We ran r²SCAN on HSE06 geometries on the C-N pair (C<sub>O</sub>–N<sub>O</sub>) in alpha-alumina (charge +1, spin 1, about C1 symmetry, nucleus: Al with 5 O at 1.85 to 2.02 Å and 1 N at 2.05 Å, 2.71 Å from the atom with the most spin) (remark: the ground state is unsure) and found that its ²⁷Al C<sub>Q</sub> is 4.11 MHz and its N↑ − N↓ in the atom's Voronoi cell is 0.024 electrons.
When the etch step (*O)3SiF + HF(g) + HF(g) → (*O)2SiF2 + *OH + HF(g) (HF breaking the Si-O back bond, with a second HF as the proton's relay) on amorphous SiO<sub>2</sub> terminated with free OH groups at 1.4 per nm² (Si site with initial bond lengths Si-F 1.58 Å and Si-O 1.63, 1.63, 1.65 Å, breaking the 1.65 Å bond, 1.45 nm² cell) is calculated with HSE06-D3(BJ)//r²SCAN+rVV10 with a ωB97M-V cluster correction (remark: r2SCAN+rVV10 missed its lab check on barriers; a lower path may exist; one patch of a glass that a learned potential made; one site of one small amorphous model; other bonds change too; the surface is metastable, as it has a lower form), the barrier height relative to the separated reactants is 0.45 eV and the reverse barrier from the adsorbed products is 2.94 eV.
When the reaction CH2CC(O)CHCCC* → CHCC(O)CHCCC* + H* on Ir(211) is calculated with harmonic transition-state theory on RPBE//rev-vdW-DF2, the decadic logarithm of the forward rate coefficient in s⁻¹ at 200 °C is 5.1, the decadic logarithm of the forward rate coefficient in s⁻¹ at 300 °C is 6.5, the decadic logarithm of the forward rate coefficient in s⁻¹ at 400 °C is 7.5 and the log10 of the reverse rate constant in s⁻¹ at 300 °C, per site at unit coverages is 2.1.
When an O atom (bonded to 2 In and 2 Zn at 2.04 to 2.37 Å) in amorphous InGaZnO4 (cooled at 270 K/ps) (defect-free, quenched sample 4) is calculated with LAK on r²SCAN geometries (remark: such values missed their lab check; a learned potential made the glass), the NQCC C_Q for ¹⁷O is 2.02 MHz.
We ran rev-vdW-DF2//r²SCAN+rVV10 on the reaction H* + H* → H2(g) (recombinative desorption) at neighbouring atoms of two dimers in one row (Si-H and Si-H) on H-covered, 2×1-reconstructed Si<sub>0.5</sub>Ge<sub>0.5</sub>(001) surface (2.46 nm² simulation cell) (remark: not checked against measurements; one random arrangement of the alloy) and found that its ΔE<sub>rxn</sub> (separated products) is 2.26 eV, its ΔE<sub>rxn</sub> (adsorbed products, before desorption) is 2.21 eV and its E<sub>des</sub> of the gaseous product is 0.05 eV.
We ran r²SCAN+rVV10 on the reaction O-H* + Hf(OtBu)4 → O-Hf(OtBu)3* + tBuOH (Hf(OtBu)4 = tetrakis(tert-butoxo)hafnium) at a full inhibitor layer of (dimethylamino)trimethylsilane (bound by SiMe3(NMe2) + H* → SiC3H9* + C2H7N; 2.5 per nm²), less one molecule per cell, on amorphous HfO<sub>2</sub> surface with an OH density of 6.7 nm⁻² (1.19 nm² periodic slab model) (remark: not checked against measurements; crowded by its periodic images; one patch of a glass that a learned potential made) and found that its E<sub>a</sub> from the adsorbed state is 1.53 eV.
When the gas-phase dissociative ionization e⁻ + Hf(OMe)4(AsH3) → Hf(OMe)3(AsH3) + OCH3⁺ (rearranged) + 2 e⁻ is calculated with ωB97M-V//ωB97X-D3(BJ) (remark: not checked against measurements), the minimum energy thermochemically required for the reaction at 0 K is 12.26 eV.
When the gas-phase electron-impact dissociative ionization MoOClI + e⁻ → I⁺ + MoOCl + 2e⁻ is calculated with CCSD(T)//ωB97X-D3(BJ) (remark: not checked against measurements; some of this molecule's thresholds have a large triples correction; includes a large, rough spin-orbit shift), the minimum energy thermochemically required for the reaction at 0 K is 13.28 eV.
When a ferroelectric o-phase (Pca21) Hf<sub>0.5</sub>Zr<sub>0.5</sub>O<sub>2</sub> (111) layer between two grounded Ti (0001) contacts (abrupt monodomain MFM stack, ordered alloy of 6 cation layers, hcp Ti strained to the ferroelectric's lattice, P with respect to cubic fluorite) is calculated with spin-polarized r²SCAN+rVV10 on geometries relaxed without spin (remark: the same calculation in r2SCAN+rVV10 missed its lab check; the electrode is strained by up to 7.9%; an electrode reconstructed; includes any change in the interface's bonding), the switching-induced shift of the electron injection barrier (P away from minus toward the electrode) is -0.15 eV.
We ran PBEsol on rescaled r²SCAN geometries on S bound to a monovacancy in Rh (rhodium) (Fm-3m, cubic) (remark: not checked against measurements) and found that its base-10 logarithm of the number of vacancies per host atom needed to bind half of the sulfur atoms at 100 °C is -44.3, its base-10 logarithm of the number of vacancies per host atom needed to bind half of the sulfur atoms at 400 °C is -25.4 and its base-10 logarithm of the number of vacancies per host atom needed to bind half of the sulfur atoms at 800 °C is -16.7.
When an O atom (bonded to 2 Ga and 1 Zn at 1.82 to 2.01 Å) in amorphous In-Ga-Zn oxide (In:Ga:Zn = 1:3:6) (defect-free, quenched sample 3) is calculated with LAK on r²SCAN geometries (remark: such values missed their lab check; a learned potential made the glass), the NQCC C_Q for ¹⁷O is 4.40 MHz.
When Fe_Al at the unstable stacking fault (USF) of the [001](110) slip system in RuAl (ruthenium aluminide) (Pm-3m, cubic) is calculated with r²SCAN (remark: not checked against measurements; this method probably overstates the magnetism; the straight path's top, though a path that relaxes sideways is lower), the segregation energy at the site closest to the fault plane (negative = bound) is 0.569 eV and the segregation energy at the lowest-energy site near the fault (negative = bound) is 0.021 eV.
When the reaction HfCp2Cl2 → Hf(C5H5)2Cl* + Cl* (HfCp2Cl2 = dichlorobis(cyclopentadienyl)hafnium) at a full inhibitor layer of butanethiol (bound by BuSH → C4H9S* + ½ H2; 5.7 per nm²) on clean Ru(0001) (1.57 nm² periodic slab model) is calculated with rev-vdW-DF2//r²SCAN+rVV10 (remark: not checked against measurements; a surface atom is drawn up, over an unknown barrier; from a constrained structure, not a true saddle; the inhibitors move aside, over an unknown barrier), the TS energy relative to separated reactants is 5.49 eV, the E<sub>a</sub> from the adsorbed state is 5.99 eV and the inhibitor-induced shift in transition-state energy (inhibited minus uninhibited surface, each at its best site) is 7.21 eV.
We ran r²SCAN-D4//ωB97X-D3(BJ) on the gas-phase oxidative addition Ir(MeCp) + NH3 → IrH(MeCp)(NH2) (remark: the same calculation in ωB97M-V missed its lab check on activation energies; strong spin-orbit coupling is left out) and found that its Δ‡H at 298 K (triplet PES, referenced to separated reactants) is -88.8 kJ mol⁻¹.
We ran PBEsol (partly with r²SCAN force constants) + T-matrix and Boltzmann transport on Y on Mg's site in MgO (Fm-3m) (charge +1, no free-carrier scattering) (remark: the same calculation in r2SCAN missed its lab check on dopants that give free carriers; the defect's scattering is probably a little low) and found that its κ<sub>lat</sub>(300 K) at a defect concentration of 1×10¹⁷ cm⁻³ is 54.2 W m⁻¹ K⁻¹, its lattice thermal conductivity (LTC) with 1 × 10^18 defects/cm^3 at room temperature is 53.9 W m⁻¹ K⁻¹, its phonon contribution to the thermal conductivity at room temperature with 1 × 10¹⁹ defects per cm³ is 51.5 W m⁻¹ K⁻¹, its 300 K lattice thermal conductivity at a defect density of 1E20 cm-3 is 39.7 W m⁻¹ K⁻¹ and its lattice thermal conductivity (LTC) with 1 × 10^21 defects/cm^3 at room temperature is 19.3 W m⁻¹ K⁻¹.
When rutile-structured TiO<sub>2</sub> with Ti-site co-substitution of 2 In and 1 W per 8-f.u. supercell (minimum-energy arrangement among those tried, cell and ions relaxed to zero stress, Imm2, a ≤ b along the undistorted rutile axes, single-domain state, fixed cell, 0 K) is calculated with GGA-PBEsol (remark: the same calculation in r2SCAN+rVV10 missed its lab check; a very soft mode makes the permittivity uncertain along one axis; the cell is polar, so this may be a frozen ferroelectric's response; undoped rutile TiO2 comes out much too soft), the Tr(ε<sub>static</sub>)/3 is 166, the total (electronic + ionic) dielectric constant along a is 214, the static dielectric constant along b is 214 and the static permittivity parallel to the c axis is 69.9.